Relaxed structures from a DFT study of interstitial H near the interface of SiO2 on the polar faces of Al0.25Ga0.75N

They can include metastable forms and reference structures, such as a clean host or a free molecule. Learned potentials proposed many of the starting structures, and made any amorphous part.

A periodic cell (Al20Ga59H7N75O73Si33, charge -1), relaxed in r2SCAN:
267
Lattice="11.4786 0 0 -0.4415 11.4701 0 0.8757 -0.6175 24.9292" pbc="T T T"
N 2.289 8.869 0.393
N 8.49 7.211 0.484
N 4.615 11.083 0.539
N 9.391 4.181 0.637
N 5.424 7.956 0.637
N 6.24 4.923 0.699
N 3.284 5.744 0.671
N 0.145 6.472 0.653
N 1.875 0.444 0.814
N 7.216 1.928 0.821
N 1.022 3.422 0.799
N 10.752 9.597 0.792
N 7.78 10.345 0.793
N 10.364 1.16 0.886
N 4.123 2.727 0.912
Ga 8.025 5.431 1.226
Ga 1.906 7.055 1.216
Ga 10.29 7.745 1.2
Ga 4.086 9.319 1.169
Al 1.044 10.098 1.244
Ga 6.786 0.11 1.304
Ga 3.738 0.876 1.27
Ga 11.14 4.725 1.293
Al 5.01 6.198 1.331
Ga 7.209 8.543 1.281
Al 0.583 1.684 1.414
Ga 9 2.418 1.365
Ga 2.771 4.004 1.385
Al 9.477 10.882 1.395
Ga 5.902 3.197 1.454
N 6.752 0.119 3.247
N 3.704 0.883 3.233
N 11.145 4.719 3.231
N 8.014 5.475 3.2
N 4.986 6.245 3.225
N 1.95 7.042 3.197
N 10.255 7.753 3.166
N 7.137 8.515 3.215
N 4.084 9.253 3.163
N 1.078 10.018 3.151
N 0.606 1.675 3.274
N 8.951 2.435 3.302
N 2.784 4.027 3.311
N 9.422 10.825 3.261
N 5.889 3.235 3.361
Ga 1.928 0.361 3.84
Ga 0.139 6.508 3.829
Ga 8.493 7.25 3.849
Al 5.399 8.014 3.821
Al 2.356 8.789 3.826
Ga 10.757 9.532 3.824
Ga 10.3 1.156 3.887
Ga 7.185 1.903 3.929
Ga 4.1 2.684 3.901
Ga 1.006 3.47 3.904
Ga 9.37 4.238 3.89
Al 6.296 5.003 3.882
Al 3.239 5.777 3.862
Ga 7.636 10.307 3.874
Ga 4.551 11.05 3.869
N 5.378 8.056 5.72
N 2.363 8.771 5.739
N 1.902 0.374 5.781
N 10.278 1.148 5.814
N 4.08 2.676 5.829
N 0.956 3.481 5.827
N 9.41 4.245 5.828
N 6.292 4.999 5.767
N 3.196 5.785 5.754
N 0.147 6.477 5.79
N 8.489 7.271 5.788
N 10.732 9.542 5.765
N 7.581 10.344 5.818
N 4.562 11.041 5.825
N 7.155 1.868 5.858
Al 6.723 0.118 6.446
Ga 3.67 0.873 6.441
Ga 0.572 1.664 6.423
Ga 8.94 2.435 6.425
Ga 2.747 3.985 6.413
Al 11.146 4.73 6.425
Al 1.887 7.013 6.364
Ga 10.264 7.762 6.412
Ga 7.143 8.534 6.443
Al 4.1 9.285 6.387
Ga 1.017 10.056 6.401
Ga 9.384 10.818 6.398
Ga 5.858 3.218 6.459
Ga 8.042 5.493 6.482
Ga 4.975 6.274 6.467
N 1.869 7.001 8.245
N 6.699 0.135 8.337
N 8.924 2.426 8.339
N 2.768 3.93 8.334
N 11.139 4.704 8.307
N 10.222 7.781 8.35
N 4.118 9.262 8.279
N 9.369 10.812 8.325
N 3.625 0.91 8.398
N 0.586 1.624 8.357
N 5.813 3.251 8.401
N 7.992 5.471 8.421
N 5.014 6.271 8.432
N 7.104 8.51 8.385
N 0.999 10.119 8.365
Al 1.886 0.408 8.943
Ga 10.25 1.142 8.93
Al 4.074 2.71 8.922
Ga 0.084 6.5 8.924
Ga 2.338 8.778 8.854
Ga 7.154 1.939 9.004
Ga 0.994 3.434 9.013
Ga 9.367 4.205 9.011
Ga 3.216 5.716 8.985
Ga 10.681 9.553 8.977
Ga 7.59 10.307 8.966
Ga 4.511 11.038 9.002
Al 6.274 4.981 9.124
Ga 8.457 7.259 9.074
Al 5.382 8.045 9.084
N 10.242 1.154 10.833
N 4.038 2.736 10.775
N 2.289 8.737 10.795
N 1.881 0.409 10.887
N 7.212 1.921 10.939
N 9.402 4.136 10.925
N 3.068 5.718 10.89
N 11.569 6.541 10.852
N 7.627 10.333 10.881
N 0.944 3.332 10.956
N 6.326 4.914 11.03
N 8.471 7.265 11.015
N 5.334 8.223 10.957
N 10.695 9.589 10.969
N 4.443 11.03 11.007
Al 1.829 6.986 11.19
Ga 3.687 0.986 11.327
Ga 1.02 10.063 11.273
Ga 6.711 0.141 11.496
Al 0.482 1.578 11.508
Al 8.966 2.398 11.533
Ga 11.163 4.712 11.506
Ga 9.35 10.874 11.473
Ga 5.797 3.136 11.577
Ga 2.71 3.955 11.631
Ga 7.126 8.567 11.622
Ga 8.098 5.425 11.666
Ga 10.243 7.761 11.707
Al 3.924 9.265 11.661
Ga 4.882 6.305 12.016
O 11.685 0.961 13.12
O 5.221 2.199 13.107
O 9.306 2.176 13.228
H 2.736 3.867 13.16
H 10.447 7.921 13.22
O 2.949 9.228 13.204
O 6.888 -0.018 13.27
O 11.353 5.167 13.257
O 8.671 5.32 13.411
O 7.451 8.956 13.409
O 9.04 11.076 13.719
Si 10.284 1.106 13.924
Si 7.446 10.449 14.004
Si 10.069 5.245 14.217
Si 5.328 2.436 14.7
H 6.195 6.192 14.725
O 5.345 5.759 14.843
Si 3.16 9.224 14.82
O 6.592 3.438 14.939
O 4.237 10.398 14.976
O 3.858 2.96 15.168
O 10.209 4.004 15.262
O 10.107 6.523 15.264
O 3.774 7.84 15.333
O 10.686 1.476 15.451
O 6.881 10.521 15.538
O 5.679 1.182 15.667
O 1.247 3.271 15.788
O 2.97 5.39 15.765
Si 4.245 6.402 15.824
O 1.841 9.448 15.774
Si 5.375 11.069 15.887
Si 11.144 2.947 16.022
Si 2.775 3.788 16.019
O 7.775 5.598 16.078
Si 7.192 4.071 16.283
Si 9.003 6.622 16.423
O 8.622 8.201 16.618
O 10.908 9.581 16.73
O 8.247 3.041 16.949
Si 0.99 9.341 17.156
O 4.92 6.594 17.309
O 6.009 4.207 17.384
Si 9.458 9.332 17.429
O 4.966 10.639 17.391
O 10.759 2.966 17.611
O 3.15 3.567 17.567
O 8.57 10.664 17.718
O 9.516 6.123 17.881
O 1.152 7.92 17.982
Si 9.246 2.881 18.215
O 1.46 10.524 18.195
Si 5.655 5.507 18.277
Si 5.363 -0.367 18.929
O 1.919 5.47 18.868
O 9.836 8.8 18.917
O 9.027 1.484 18.979
Si 3.103 4.37 18.956
O 7.04 6.004 18.988
Si 8.471 -0.023 19.059
O 4.465 0.984 19.079
Si 8.632 5.645 19.155
O 6.889 0.005 19.275
O 8.899 4.052 19.295
O 4.532 5.053 19.346
Si 1.561 6.992 19.272
O 4.337 9.864 19.826
Si 1.202 10.867 19.772
O 2.938 7.574 19.913
O 2.862 3.189 20.006
O 11.102 10.876 20.059
Si 3.533 1.737 20.188
Si 9.947 9.767 20.219
O 2.239 0.78 20.31
O 11.832 6.849 20.38
O 8.6 10.636 20.356
O 9.175 6.411 20.456
Si 3.28 8.966 20.667
O 1.846 9.717 20.697
Si 10.444 7.108 21.166
O 10.256 8.7 21.37
O 4.495 1.974 21.459
O 5.796 -0.238 22.082
O 3.674 8.64 22.212
Si 5.315 1.198 22.587
O 10.3 6.505 22.706
O 6.191 8.645 23.098
O 5.347 4.157 23.221
O 11.533 4.231 23.249
O 1.55 7.356 23.207
O 10.177 1.925 23.341
O 8.808 4.142 23.319
O 2.759 4.766 23.279
O 6.524 1.952 23.361
O 7.46 6.277 23.358
O 8.211 -0.545 23.523
O 1.549 0.922 23.462
O 4.74 6.603 23.479
Si 2.697 8.419 23.509
O 8.772 8.353 23.506
Ga 6.03 10.372 23.501
Ga 1.175 5.604 23.631
O 2.049 9.925 23.582
O 10.347 10.381 23.569
O 4.131 0.736 23.684
Ga 7.046 3.753 23.692
Si 9.014 6.775 23.678
Ga 11.284 0.623 23.84
Si 10.22 3.473 23.751
Si 4.214 5.093 23.8
Si 6.193 7.248 23.789
Si 2.732 -0.001 23.989
Si 8.877 9.88 23.954
H 8.048 1.288 24.724
H 1.921 2.793 24.703
H 11.568 9.066 24.7
H 5.077 2.163 24.83

A periodic cell (Al20Ga59H7N75O73Si33, charge -1), relaxed in r2SCAN:
267
Lattice="11.4786 0 0 -0.4415 11.4701 0 0.8757 -0.6175 24.9292" pbc="T T T"
N 8.537 7.165 0.512
N 2.351 8.832 0.45
N 4.678 11.072 0.576
N 9.467 4.149 0.676
N 6.296 4.891 0.737
N 3.354 5.713 0.716
N 0.216 6.435 0.709
N 5.467 7.943 0.684
N 1.099 3.39 0.845
N 10.81 9.559 0.845
N 1.943 0.423 0.873
N 10.439 1.127 0.92
N 7.292 1.906 0.851
N 4.201 2.691 0.936
N 7.842 10.345 0.859
Ga 10.355 7.707 1.24
Ga 4.15 9.31 1.221
Ga 3.808 0.85 1.319
Ga 11.218 4.691 1.347
Ga 8.092 5.391 1.262
Ga 1.98 7.027 1.272
Ga 7.274 8.525 1.312
Al 1.112 10.068 1.279
Ga 6.845 0.094 1.353
Ga 9.081 2.387 1.407
Ga 2.856 3.966 1.424
Al 5.082 6.175 1.372
Al 9.552 10.855 1.445
Al 0.656 1.657 1.464
Ga 5.976 3.167 1.492
N 8.127 5.438 3.239
N 2.062 7.013 3.247
N 10.368 7.719 3.21
N 4.196 9.23 3.215
N 1.191 9.983 3.191
N 6.861 0.092 3.296
N 3.814 0.854 3.283
N 0.714 1.644 3.321
N 9.066 2.401 3.344
N 11.26 4.684 3.286
N 5.098 6.215 3.27
N 7.251 8.483 3.253
N 9.541 10.796 3.309
N 6.001 3.199 3.398
N 2.9 3.992 3.353
Ga 2.038 0.326 3.883
Ga 10.417 1.124 3.944
Ga 9.486 4.2 3.938
Al 6.415 4.965 3.915
Al 3.352 5.746 3.902
Ga 0.259 6.478 3.879
Ga 8.611 7.214 3.888
Al 5.518 7.988 3.862
Al 2.474 8.762 3.88
Ga 10.878 9.5 3.869
Ga 7.757 10.278 3.909
Ga 4.666 11.023 3.924
Ga 7.305 1.873 3.973
Ga 4.218 2.651 3.951
Ga 1.125 3.432 3.955
N 2.054 0.335 5.82
N 6.449 4.949 5.801
N 3.342 5.754 5.796
N 0.313 6.446 5.842
N 8.652 7.23 5.83
N 5.537 8.021 5.765
N 2.524 8.738 5.796
N 10.899 9.509 5.808
N 10.438 1.115 5.869
N 7.315 1.833 5.9
N 4.238 2.644 5.884
N 1.114 3.442 5.88
N 9.563 4.202 5.879
N 7.75 10.313 5.85
N 4.721 11.008 5.88
Al 2.051 6.991 6.429
Al 4.262 9.252 6.445
Al 6.897 0.081 6.484
Ga 3.815 0.834 6.488
Ga 0.739 1.618 6.489
Ga 9.098 2.386 6.491
Ga 6.026 3.168 6.51
Ga 2.905 3.956 6.456
Al 11.305 4.699 6.462
Ga 8.198 5.45 6.518
Ga 5.133 6.225 6.465
Ga 10.434 7.736 6.458
Ga 7.319 8.51 6.467
Ga 1.183 10.025 6.472
Ga 9.556 10.779 6.458
N 11.322 4.679 8.34
N 2.08 6.984 8.33
N 4.337 9.222 8.347
N 6.927 0.093 8.366
N 3.811 0.876 8.431
N 0.806 1.58 8.421
N 9.111 2.366 8.409
N 2.964 3.92 8.382
N 5.21 6.199 8.427
N 10.44 7.755 8.39
N 7.326 8.482 8.405
N 1.223 10.084 8.425
N 9.593 10.769 8.376
N 6.019 3.188 8.467
N 8.169 5.419 8.466
Al 4.257 2.661 8.949
Ga 10.47 1.089 9.014
Ga 1.179 3.407 9.026
Ga 9.563 4.15 9.036
Ga 3.42 5.697 9.009
Ga 0.28 6.469 8.976
Al 5.622 7.956 9.018
Ga 2.547 8.778 8.976
Ga 7.824 10.286 9.039
Ga 4.735 11.051 9.018
Al 2.097 0.352 9.079
Ga 7.355 1.852 9.1
Al 6.454 4.923 9.133
Ga 8.682 7.22 9.068
Ga 10.921 9.532 9.088
N 4.233 2.696 10.785
N 10.502 1.128 10.895
N 9.585 4.09 10.943
N 0.354 6.503 10.904
N 5.628 7.955 10.899
N 2.616 8.731 10.946
N 7.895 10.276 10.942
N 2.125 0.373 11.02
N 1.171 3.38 10.952
N 3.372 5.745 10.976
N 8.737 7.185 10.995
N 10.985 9.543 11.018
N 4.728 11.027 10.969
N 7.403 1.827 11.076
N 6.433 4.891 11.119
Al 2.071 7 11.232
Al 4.361 9.251 11.432
Ga 3.938 0.947 11.491
Al 0.744 1.622 11.553
Al 9.194 2.339 11.588
Ga 5.963 3.017 11.595
Ga 2.921 3.916 11.618
Ga 11.348 4.689 11.56
Ga 8.297 5.383 11.637
Ga 7.445 8.48 11.566
Ga 5.117 6.231 11.743
Ga 10.503 7.755 11.737
Ga 1.27 10.024 11.691
Ga 9.641 10.823 11.659
Ga 6.99 0.011 11.806
O 5.13 1.9 13.068
H 3.038 3.946 13.133
O 4.837 9.197 13.175
O 0.545 1.529 13.251
O 9.41 2.129 13.278
O 11.36 5.167 13.308
H 10.524 7.847 13.259
O 8.652 5.242 13.391
O 7.367 8.755 13.397
O 1.627 9.549 13.418
H 4.869 8.233 13.463
O 9.73 11.094 13.478
O 4.805 6.555 13.613
Si 6.353 9.965 13.69
Si 10.569 1.151 13.884
Si 10.037 5.251 14.212
Si 5.089 2.358 14.643
O 6.239 3.525 14.744
Si 2.424 9.43 14.792
O 3.462 10.69 14.898
Si 3.991 6.593 15.047
O 3.177 7.991 14.971
O 3.609 2.842 15.069
O 2.919 5.372 15.189
O 9.989 6.578 15.194
O 10.076 4.037 15.272
O 6.044 10.247 15.252
O 10.72 1.474 15.484
O 5.49 1.159 15.651
O 1.075 3.414 15.764
Si 2.611 3.889 15.799
Si 4.741 11.053 15.811
O 7.624 5.612 15.884
Si 11.009 2.977 16.024
Si 7 4.11 16.062
O 1.513 9.553 16.096
Si 8.817 6.677 16.282
O 4.929 6.621 16.413
O 8.382 8.237 16.515
O 8.011 3.017 16.685
O 10.569 9.764 16.771
O 5.82 4.287 17.169
O 4.451 10.618 17.326
O 2.981 3.9 17.357
Si 9.108 9.413 17.364
Si 0.575 9.462 17.362
O 10.498 3.025 17.585
O 8.124 10.688 17.578
Si 5.46 5.767 17.721
O 9.334 6.2 17.751
Si 8.93 2.942 18.029
O 0.705 7.99 18.068
O 1.057 10.598 18.438
O 6.796 6.279 18.535
O 8.678 1.558 18.81
Si 2.982 4.645 18.767
O 4.285 5.619 18.825
Si 5.019 -0.365 18.86
Si 8.122 0.056 18.915
O 1.67 5.584 18.93
Si 8.308 5.757 18.925
O 9.517 8.963 18.881
O 8.445 4.141 19.027
O 6.539 0.077 19.101
O 4.11 0.964 19.056
Si 1.193 7.081 19.321
O 3.071 3.438 19.838
O 4.151 9.85 19.799
Si 1.366 -0.372 19.979
O 2.466 7.802 20.01
Si 3.33 1.877 20.154
Si 9.608 9.868 20.229
O 8.292 10.797 20.238
O 1.866 1.148 20.255
O 8.786 6.416 20.317
O 11.445 6.895 20.372
O 10.85 10.9 20.373
Si 3.054 9.116 20.738
O 1.83 10.162 20.942
Si 10.024 7.121 21.082
O 9.743 8.702 21.326
O 4.293 1.904 21.462
O 5.804 -0.238 22.054
O 3.595 8.66 22.207
Si 5.244 1.18 22.543
O 10.057 6.464 22.587
O 6.138 8.652 23.144
O 5.392 4.214 23.21
O 6.454 1.957 23.307
O 11.509 4.292 23.259
O 2.794 4.703 23.342
O 1.565 7.316 23.273
O 10.258 1.909 23.371
O 8.819 4.086 23.382
O 7.402 6.247 23.412
O 1.591 0.865 23.491
O 4.693 6.628 23.543
Ga 6.049 10.4 23.498
O 8.246 -0.569 23.552
Si 2.728 8.37 23.567
O 10.374 10.327 23.607
O 4.161 0.666 23.712
Ga 7.053 3.72 23.714
Ga 1.227 5.568 23.686
Si 8.953 6.734 23.727
O 8.707 8.319 23.653
O 2.046 9.857 23.721
Si 10.256 3.455 23.789
Si 4.244 5.084 23.846
Si 6.167 7.256 23.839
Ga 11.327 0.573 23.872
Si 2.764 -0.054 24.046
Si 8.901 9.857 24.019
H 2.002 2.762 24.749
H 8.142 1.257 24.755
H 11.631 9.03 24.753
H 5.17 2.104 24.851

A periodic cell (Al20Ga59H7N75O73Si33, charge -1), relaxed in r2SCAN:
267
Lattice="11.4786 0 0 -0.4415 11.4701 0 0.8757 -0.6175 24.9292" pbc="T T T"
N 2.3 8.841 0.441
N 8.496 7.177 0.498
N 4.628 11.063 0.585
N 9.403 4.156 0.684
N 6.242 4.894 0.741
N 3.295 5.719 0.722
N 0.159 6.448 0.704
N 5.425 7.933 0.687
N 1.036 3.395 0.845
N 10.758 9.567 0.844
N 7.79 10.327 0.843
N 1.883 0.416 0.861
N 10.377 1.131 0.927
N 7.227 1.904 0.864
N 4.136 2.697 0.945
Ga 10.295 7.716 1.238
Ga 4.096 9.301 1.216
Ga 3.748 0.849 1.31
Ga 11.155 4.701 1.339
Ga 8.031 5.406 1.258
Ga 1.92 7.035 1.267
Ga 7.222 8.518 1.313
Al 1.056 10.068 1.283
Ga 6.796 0.085 1.353
Ga 9.017 2.392 1.407
Ga 2.789 3.975 1.426
Al 5.022 6.175 1.377
Al 9.49 10.856 1.443
Al 0.597 1.657 1.457
Ga 5.912 3.172 1.498
N 8.04 5.457 3.244
N 10.279 7.73 3.213
N 4.112 9.233 3.218
N 1.107 9.991 3.198
N 6.78 0.094 3.301
N 3.732 0.86 3.281
N 0.632 1.651 3.319
N 8.98 2.411 3.348
N 11.174 4.697 3.282
N 5.012 6.226 3.276
N 1.977 7.022 3.252
N 7.164 8.492 3.26
N 9.45 10.801 3.313
N 5.915 3.213 3.408
N 2.812 4.004 3.356
Ga 1.955 0.335 3.883
Ga 10.33 1.131 3.936
Ga 4.126 2.661 3.946
Ga 1.035 3.444 3.95
Ga 9.398 4.217 3.929
Al 6.323 4.984 3.924
Al 3.266 5.756 3.908
Ga 0.168 6.49 3.878
Ga 8.521 7.231 3.9
Al 5.428 7.996 3.872
Al 2.388 8.77 3.884
Ga 10.79 9.509 3.873
Ga 7.667 10.282 3.925
Ga 4.578 11.027 3.923
Ga 7.215 1.88 3.97
N 1.945 0.35 5.824
N 6.331 4.985 5.816
N 3.237 5.768 5.805
N 0.192 6.464 5.845
N 8.534 7.261 5.85
N 5.42 8.039 5.781
N 2.413 8.753 5.805
N 10.785 9.523 5.817
N 10.325 1.123 5.866
N 7.198 1.848 5.901
N 4.119 2.66 5.879
N 0.999 3.457 5.877
N 9.451 4.226 5.871
N 7.63 10.321 5.878
N 4.606 11.018 5.886
Al 1.934 6.998 6.422
Al 6.771 0.099 6.494
Ga 3.707 0.853 6.487
Ga 0.624 1.634 6.479
Ga 8.987 2.41 6.463
Ga 5.903 3.197 6.492
Ga 2.787 3.972 6.46
Al 11.191 4.714 6.462
Ga 8.088 5.477 6.519
Ga 5.013 6.259 6.512
Ga 10.315 7.755 6.476
Ga 7.181 8.517 6.508
Al 4.146 9.265 6.466
Ga 1.068 10.041 6.472
Ga 9.441 10.79 6.46
N 11.194 4.694 8.342
N 1.937 6.98 8.309
N 6.768 0.122 8.387
N 3.683 0.902 8.434
N 0.657 1.589 8.414
N 8.984 2.401 8.377
N 5.872 3.237 8.437
N 2.816 3.932 8.387
N 10.295 7.785 8.421
N 4.184 9.243 8.378
N 1.083 10.105 8.433
N 9.45 10.779 8.391
N 8.048 5.462 8.463
N 5.062 6.259 8.496
N 7.143 8.493 8.469
Ga 10.317 1.117 8.981
Ga 7.214 1.927 9.041
Al 4.122 2.694 8.954
Ga 1.038 3.407 9.043
Ga 9.428 4.184 9.024
Ga 3.263 5.704 9.048
Ga 0.149 6.486 8.976
Ga 2.387 8.759 8.957
Ga 7.668 10.296 9.015
Ga 4.566 11.056 9.045
Al 1.97 0.385 9.061
Al 6.33 4.963 9.126
Ga 8.53 7.255 9.118
Ga 10.795 9.554 9.099
Al 5.429 8.017 9.168
N 4.092 2.751 10.785
N 10.303 1.137 10.881
N 9.443 4.121 10.929
N 0.184 6.514 10.897
N 2.371 8.692 10.888
N 7.703 10.308 10.928
N 2.003 0.419 10.99
N 7.261 1.937 10.989
N 0.988 3.325 10.975
N 3.196 5.726 11.005
N 4.54 11.04 11.028
N 6.343 4.938 11.053
N 8.553 7.26 11.056
N 10.844 9.602 11.094
N 5.355 8.087 11.156
Al 1.902 6.967 11.323
Ga 6.801 0.133 11.531
Ga 3.815 1.028 11.544
Ga 11.206 4.69 11.528
Ga 9.444 10.85 11.55
Al 0.561 1.556 11.559
Al 9.032 2.391 11.57
Ga 5.819 3.117 11.598
Ga 1.198 10.091 11.626
Ga 2.752 3.911 11.678
Ga 8.162 5.419 11.659
Ga 7.227 8.553 11.705
Al 3.952 9.35 11.676
Ga 4.983 6.193 11.8
Ga 10.347 7.76 11.763
O 5.06 1.979 13.029
O 2.576 9.926 13.083
O 11.722 0.924 13.162
H 2.681 3.718 13.183
O 6.947 -0.05 13.299
O 9.353 2.16 13.258
O 11.357 5.151 13.268
H 10.552 7.878 13.277
O 8.663 5.234 13.379
O 4.856 5.645 13.504
O 7.598 8.95 13.45
O 9.084 11.077 13.806
Si 10.328 1.103 13.979
Si 7.5 10.429 14.065
Si 10.051 5.234 14.196
O 3.09 7.653 14.212
H 5.345 7.616 14.636
Si 2.913 9.213 14.574
Si 5.158 2.274 14.652
O 6.399 3.331 14.832
Si 4.331 6.52 14.842
O 4.313 9.958 14.873
O 3.718 2.815 15.114
O 10.143 4.014 15.246
O 3.053 5.398 15.239
O 10.038 6.553 15.173
O 5.463 0.952 15.527
O 10.725 1.505 15.491
O 6.846 10.463 15.559
O 1.186 3.395 15.688
Si 2.74 3.933 15.784
O 1.859 9.422 15.795
Si 5.276 10.855 15.812
O 7.728 5.523 15.92
Si 11.129 3.014 16.015
Si 7.116 4.004 16.128
Si 8.898 6.622 16.302
O 4.959 6.446 16.495
O 8.571 8.218 16.532
O 10.892 9.57 16.635
O 8.179 2.95 16.756
Si 0.946 9.315 17.139
O 5.974 4.17 17.263
Si 9.44 9.329 17.338
O 4.811 10.511 17.319
O 3.047 3.84 17.361
O 10.674 3.061 17.587
O 8.611 10.703 17.601
Si 5.568 5.67 17.762
O 9.454 6.144 17.752
O 1.05 7.882 17.93
Si 9.121 2.925 18.082
O 1.408 10.476 18.204
O 6.925 6.202 18.568
Si 3.131 4.57 18.769
O 9.83 8.844 18.841
Si 8.46 0.004 18.921
O 8.94 1.535 18.873
O 4.439 5.512 18.917
Si 8.44 5.719 18.948
Si 4.903 10.988 18.857
O 1.819 5.498 18.98
O 6.875 -0.063 19.082
O 4.45 0.858 19.081
O 8.63 4.108 19.091
Si 1.396 7.021 19.28
Si 1.645 -0.455 19.733
O 3.263 3.348 19.806
O 4.444 9.727 19.794
O 2.07 1.081 19.982
O 2.652 7.748 19.995
Si 3.538 1.791 20.06
O 11.141 10.819 20.141
Si 9.905 9.788 20.164
O 8.598 10.718 20.242
O 8.942 6.425 20.315
O 11.61 6.877 20.312
Si 3.269 9.064 20.697
O 2.086 10.162 20.785
Si 10.205 7.094 21.069
O 10.02 8.686 21.322
O 4.334 1.854 21.47
O 5.798 -0.271 22.079
O 3.647 8.646 22.232
Si 5.252 1.149 22.57
O 10.13 6.455 22.595
O 5.344 4.168 23.242
O 1.549 7.321 23.246
O 6.158 8.636 23.16
O 6.453 1.93 23.343
O 11.491 4.263 23.286
O 2.753 4.713 23.345
O 10.203 1.908 23.384
O 8.784 4.092 23.377
O 7.412 6.251 23.4
O 1.557 0.883 23.495
O 4.696 6.601 23.537
Si 2.701 8.384 23.541
Ga 6.028 10.374 23.524
O 8.215 -0.562 23.566
O 8.739 8.329 23.577
O 10.349 10.345 23.611
O 4.141 0.655 23.727
Ga 7.021 3.709 23.719
Ga 1.185 5.578 23.675
Si 8.967 6.744 23.688
O 2.015 9.87 23.66
Si 10.213 3.454 23.795
Si 4.207 5.074 23.849
Si 6.161 7.234 23.838
Ga 11.292 0.588 23.876
Si 2.728 -0.051 24.03
Si 8.876 9.858 23.999
H 1.939 2.768 24.749
H 8.069 1.256 24.768
H 11.578 9.042 24.752
H 5.099 2.12 24.86
